Fe3Ta2Si (P63/mmc) was studied in r²SCAN, where its interband part of Im ε(ω) at a photon energy of 3 eV equals 17 and its interband part of Im ε(ω) at a photon energy of 5 eV equals 10.